First-principles data

LuBiAl2O6 (Fm-3m) was studied in DFT-PBEsol, where its volume equals 10.1 Å³ per atom.